DFT results

Crystal & Symmetry & Case & Theory & Result \\
\hline
Mo$_3$Si & Pm$\bar{3}$n & interstitial Cl diffusion, at the highest-energy saddle point for 3D diffusion, Cl coordinated by 3 Mo and 2 Si & r2SCAN meta-GGA & vibrational energy ħω of Cl in the fixed host (lower of two modes across the path) 55 meV; vibrational energy ħω of Cl in the fixed host (higher of two modes across the path) 55 meV \\
TaSi2 & P6222 & Cl migration by the interstitial mechanism, at the highest saddle for diffusion in three dimensions, Cl next to 5 Ta and 6 Si, host Si displaced off the lattice sites & r2SCAN meta-GGA & vibrational energy ħω of Cl in the fixed host (lowest of three modes) 24 meV; vibrational energy ħω of Cl in the fixed host (middle of three modes) 28 meV; vibrational energy ħω of Cl in the fixed host (highest of three modes) 38 meV \\
Ni3Si & Pm-3m & Cl trapped at a vacancy of Ni, Cl next to 4 Ni and 4 Si & r2SCAN meta-GGA & vibrational energy ħω of Cl in the fixed host (lowest of three modes) 34 meV; vibrational energy ħω of Cl in the fixed host (middle of three modes) 39 meV; vibrational energy ħω of Cl in the fixed host (highest of three modes) 39 meV \\